crystal & symmetry & system & expt. & functional & remark & result \\
\hline
GaAlAsSb(11$\bar{2}$0) surface & R3m, no. 160 & 6.3 Å thin film & - & DFT-r2SCAN & doubtful: so small a gap may close between the k-points & theoretical band gap 0.09 eV \\
Au(001) surface & Fm$\bar{3}$m, no. 225 & 4.1 Å thin film & - & optB88-vdW & - & density of states within about 0.2 eV of the Fermi level 0.387 states/eV per atom \\
scandium copper indium oxide (ScCu$_2$InO$_4$) & P$\bar{3}$m1, no. 164 & N substitutional on O (site 2 of 2), doped with 25% nitrogen & - & HSEsol & - & theoretical gap between filled and empty levels 0.000 eV \\
CaC2-II & C2/c & (010) surface, 8.2 Å film & - & DFT-r2SCAN & - & ionization energy 5.56 eV \\
tetragonal H4 K4 Ni1 Pt1 & P4/mmm & neutral interstitial potassium (K_i), 30-atom cell & - & DFT-PBEsol & - & largest shift of a host atom 0.577 Å \\
zirconium titanium oxide (ZrTiO$_4$) & I4$_1$/a, no. 88 & - & ZrTiO4 (orthorhombic, Pbcn): density = 5.15 g/cm³ (theoretical density from unit cell) & DFT-PBEsol & - & density 5.288 g/cm³; mean distance to the nearest neighbour 1.895 Å; lattice constant a 4.950 Å; lattice constant c 10.41 Å; mean distance from Ti to its 4 nearest neighbours 1.846 Å \\
Ta2AsP & Imm2 & - & - & DFT-PBEsol & - & energy of formation -0.80 eV/atom \\
Fe-Co compound Fe$_3$Co & Pmma, no. 51 & (100) facet, 7.9 Å thin film & - & DFT-PBEsol & - & net moment 2.38 μB/atom \\